Calculations on chalcopyrite AuInTe2 with PBEsol+U yield a calculated band gap of 0.0 eV.
With HSE, we obtain for Ba4CaTe5 (space group I4/mmm) a calculated band gap of 2.2 eV.
Calculations on PtTlF6 (space group C2/m) with DFT-LDA yield a calculated band gap of 0.0 eV.
Calculations on VRh (space group P2/m) (+2% (001) biaxial strain, out-of-plane dimension fixed) with GGA-PBEsol yield a calculated band gap of 0.0 eV.
Calculations on BaPt4Cd (space group F-43m) with SCAN+rVV10 yield a calculated band gap of 0.0 eV.
With HSE03, we obtain for Mg4LaY (space group F-43m) a calculated band gap of 0.0 eV.
Calculations on K3HCl2 (space group P-3m1) with HSE yield a calculated band gap of 4.7 eV.
Calculations on CaAgPO4 (space group I-4) with HLE17 yield a calculated band gap of 4.2 eV.
With HSE, we obtain for Ba2Al4Si3Sn (space group P-4m2) a calculated band gap of 0.0 eV.
With HSE, we obtain for TlPN2 (space group Fd-3m) (on the lattice of CsPN2) a calculated band gap of 2.0 eV.
With HSE12s, we obtain for SrCdAg5 (space group I-4m2) a calculated band gap of 0.0 eV.
Calculations on CGeSi (space group C2/m) with HSE yield a calculated band gap of 0.0 eV.